Computed values

At the HISS level, MoAl5 (space group C2/c) shows a density of states within about 0.4 eV of the Fermi level of 0.216 states/eV per atom. According to vdW-DF2, RuCo2Ni2Al5 (space group Cm) has a density of states within about 0.4 eV of the Fermi level of 0.438 states/eV per atom, a spin polarisation near the Fermi level of 2.21 % and a largest spin moment on one atom of 0.707 μB. At the r2SCAN+SOC level, a neutral Sr interstitial in SrLaGa2 (space group P-1) (32-atom cell) shows a density of states within about 0.4 eV of the Fermi level of 0.618 states/eV per atom. According to DFT-LDA, the neutral point defect v_C in Zr4C2SiSn (space group P-6m2) (supercell of 32 atoms) has a density of states within about 0.4 eV of the Fermi level of 0.455 states/eV per atom.